Calculated properties

Calculations on the MoO(acac) surface species on the (321) facet of Mo (acac: acetylacetonate) with rev-vdW-DF2 yield a Mo-O bond length within the adsorbate of 2.03 Å.

With rev-vdW-DF2, we obtain for adsorbed MoO(NH3)Cl on β-phase Mo2N(001) with a mixed Mo–N termination a Mo-O bond length within the adsorbate of 1.86 Å.

With rev-vdW-DF2, we obtain for MoOBr2 adsorbed on Si-terminated tetragonal MoSi2(112) (remark: some starts fell apart, so it may be short-lived) a Mo-O bond length within the adsorbate of 2.07 Å.

With rev-vdW-DF2, we obtain for MoOI4(ads) on Mo5Si3(110) with Si termination (remark: some starts fell apart, so it may be short-lived) a Mo-O bond length within the adsorbate of 2.06 Å.